DFT results

- clean Ru(0001), band of the antisymmetric N-H stretch of NH2 bonded to N and Ru (one mode per cell) at the reacting site after the step N2H4 → NHNH2* + H* (N2H4 dissociates at a bond to H), 1.0 nm² cell: PBEsol (remark: such values missed their lab check in r2SCAN+rVV10; the product may have lower forms) harmonic frequency 3356 cm⁻¹
- gas-phase dissociative ionization e⁻ + In(acac) → In⁺ + acac + 2 e⁻, acac: acetylacetonato: CCSD(T)//ωB97X-D3(BJ) (remark: not checked against measurements) thermochemical threshold at 0 K 9.64 eV
- exchange reaction AlF3(g) + SiH2Cl2(g) → AlHF2(g) + SiHCl2F(g): r2SCAN-D4//ωB97X-D3(BJ) (remark: not checked against measurements; the saddle lies below the separated products) activation enthalpy at 298 K relative to the separated reactants on the singlet surface 19.8 kJ mol⁻¹
- 2H-MoS2 [P63/mmc], Nb on Mo's site next to interstitial H, 2H polytype, at the measured lattice, charge 0, Cs symmetry, local vibrational mode: the 3rd highest of 3, a bend or wag of H across its bond to S: HSE06 (remark: the structure may be metastable in r2SCAN; may lie within the host's longitudinal optical band) harmonic vibrational frequency 527 cm⁻¹
- the gas-phase ligand exchange MoF6 + AlH3 → MoHF5 + AlH2F: ωB97X-D3(BJ) length of the reacting Mo–F bond in the first reactant 1.82 Å, Mayer bond index for the Mo-F bond that reacts in the first reactant 0.97, Hirshfeld partial charge on the Mo atom of the first reactant 1.15 e, reacting Al-H bond distance in reactant 2 1.59 Å, second-reactant Mayer bond order for the Al–H bond that undergoes reaction 0.95, Hirshfeld atomic charge q(Al) in the second reactant 0.49 e
- clean Mo(110), reaction Mo(CO)6 → Mo(CO)5* + CO* at a full inhibitor layer of 2,2,6,6-tetramethyl-3,5-heptanedione (enol) (bound by Hthd → C11H19O2* + ½ H2; 1.3 per nm²), 1.54 nm² cell, gas at 10 Pa: transition-state theory on rev-vdW-DF2//r2SCAN+rVV10 (remark: not checked against measurements; from a constrained structure, not a true saddle; the rate leaves out the wait in a deeper state, so may be far too fast; the top may be a constrained point on the way into the layer; with estimated vibrations) Arrhenius activation energy at 250 °C, relative to the adsorbed state 0.21 eV, log10 k_fwd (k_fwd in s⁻¹, adsorbed reactant) at 250 °C 11.4, log10 of the back-reaction rate constant in s⁻¹ at 250 °C -23.9, base-10 logarithm of the reactive sticking coefficient, 250 °C -4.1
- bare Si(100), with buckled dimers (p(2×2)), C atom (bonded to 3 H and Si; one of 3 alike) of intact adsorbed SiMe3(OMe), coverage 0.85 per nm²: r2SCAN ΔSCF on r2SCAN+rVV10 geometries (remark: its lab check passed, but had no case like this; at best metastable, as a reacted form is lower) binding energy Eb of the carbon 1s level with respect to the vacuum level of the surface without adsorbates (calibrated to one measured line) 289.65 eV
- the gas-phase dissociation SiHF2I → SiHFI + F: ωB97M-V//ωB97X-D3(BJ) (remark: not checked against measurements) bond dissociation energy at 0 K 6.68 eV
- monoclinic HfO2, defect pair of Hf-site Si and O-site F, charge +1, on the O site with 3 Hf at 2.04 to 2.14 Å, atom: F with 2 Hf at 2.12 to 2.22 Å, 3 O at 2.54 to 2.75 Å and 1 Si at 2.57 Å, part of the defect: r2SCAN ground-state Bader charge of F -0.79 e
- gas-phase reaction e + IrHCl → IrCl + H⁺ + 2e: CCSD(T)//ωB97X-D3(BJ) (remark: not checked against measurements) thermochemical threshold at 0 K 16.53 eV
- tetragonal LuOs2Si2 [I4/mmm]: r2SCAN (remark: not checked against measurements) square of the intraband plasma energy along the a axis 20.1 eV², squared Drude plasma frequency (ħω_p)² along c 27.6 eV²
- amorphous In-Ga-Zn oxide (In:Ga:Zn = 1:2:1), Ga atom (bonded to 5 O; 2.79 Å from the defect) at an O vacancy holding one H (charge -1; as H on metal; the missing O was bonded to 1 Ga and 3 Zn; nearest metals Zn at 1.7 Å, Zn at 1.8 Å, Zn at 2.3 Å, Ga at 2.8 Å and In at 3.5 Å): LAK on r2SCAN geometries (remark: such values missed their lab check; a learned potential made the glass; metals trap two of the electrons, and in HSE06 such forms are almost never as stable as charge +1) ⁷¹Ga quadrupole coupling constant (C_Q) -24.8 MHz